[DFT-PBEsol] amorphous SiO2 with 4.1 OH per nm², band of the Si-O stretch of OH bonded to Si (the 3rd highest in wavenumber of 3 such; 2 modes per cell) at the reacting site after the step O-SiHCl2* + H2O → O-SiHCl(OH)* + HCl (earlier: SiHCl3 binds at O-H and loses Cl as HCl), 1.5 nm² cell (remark: such values missed their lab check in r2SCAN+rVV10; one small patch, and a learned potential made the glass; the product may have lower forms): harmonic vibrational frequency (intensity-weighted average) = 914 cm^-1